Computed values

Q: What does GGA-PBE give for gadolinium hydride oxide (GdHO) (space group No. 216)?
A: The volumetric mass density is 7.40 g/cm³, the ΔE vs. competing phases is -34 meV atom⁻¹ and the crystal binding energy relative to isolated atoms is 5.24 eV per atom.

Q: What does r2SCAN+rVV10 give for CaEuSi₂P₄ (space group No. 82)?
A: The volumetric mass density is 3.60 g/cm³ and the crystal binding energy relative to isolated atoms is 4.37 eV per atom.

Task: estimate the r2SCAN+rVV10 result for rhodium(III) oxide hydroxide (RhO₂H) (space group No. 198).
Answer: volumetric mass density 7.30 g/cm³, ΔE vs. competing phases 31 meV atom⁻¹ and crystal binding energy relative to isolated atoms 4.50 eV per atom

Task: estimate the GGA-PBE result for ScZrCuZn (space group No. 216).
Answer: volumetric mass density 6.08 g/cm³, ΔE vs. competing phases 55 meV atom⁻¹, crystal binding energy relative to isolated atoms 3.97 eV per atom and total density of states (TDOS) at EF 0.89 per eV per atom

Task: estimate the r2SCAN+U result for lithium molybdate(IV) (Li₂MoO₃) (space group No. 12).
Answer: volumetric mass density 4.69 g/cm³ and ΔE vs. competing phases 19 meV atom⁻¹
Measurements on Li2MoO3 (α, cubic, Fm-3m) find a density of 4.89 g/cm³ (X-ray density, X-ray diffraction).

Task: estimate the r²SCAN result for Ti₆N (space group No. 12).
Answer: volumetric mass density 4.64 g/cm³, crystal binding energy relative to isolated atoms 5.25 eV per atom and total density of states (TDOS) at EF 0.881 per eV per atom

Task: estimate the r²SCAN result for Tl4PtS2Cl2 (space group Pbam).
Answer: volumetric mass density 8.10 g/cm³, ΔE vs. competing phases 44 meV atom⁻¹ and crystal binding energy relative to isolated atoms 3.26 eV per atom

Task: estimate the r2SCAN+rVV10 result for Rb₂Tl₂Al₃F₁₃ (space group No. 11).
Answer: volumetric mass density 4.85 g/cm³ and crystal binding energy relative to isolated atoms 4.84 eV per atom

Q: What does r²SCAN give for Hg₄F₉ (space group No. 166)?
A: The volumetric mass density is 8.94 g/cm³, the ΔE vs. competing phases is 62 meV atom⁻¹ and the crystal binding energy relative to isolated atoms is 2.20 eV per atom.

Q: What does GGA-PBE give for Co2MnS4 (space group Fd-3m)?
A: The volumetric mass density is 4.54 g/cm³ and the crystal binding energy relative to isolated atoms is 4.23 eV per atom.

Task: estimate the r²SCAN result for K₂NiSb₂ (space group No. 63).
Answer: volumetric mass density 4.05 g/cm³ and crystal binding energy relative to isolated atoms 2.73 eV per atom

Task: estimate the GGA-PBEsol result for Sc3Zr3FeSb2 (space group P-62m).
Answer: volumetric mass density 6.26 g/cm³ and total density of states (TDOS) at EF 1.59 per eV per atom